Simulation summary

formula; symmetry; functional; density-of-states mass of conduction electrons [mₑ]; effective density of states for electrons at T = 300 K [cm⁻³]; energy separation to the next conduction band [eV]; hole eff. mass [mₑ]; hole density-of-states effective mass [mₑ]; hole effective density of states (Nv) at 300 K [cm⁻³]
Sr3CaRe2N6; P-3m1; r²SCAN; 3.1; 1.4e+20; 0.00; 1.8; 1.7; 5.7e+19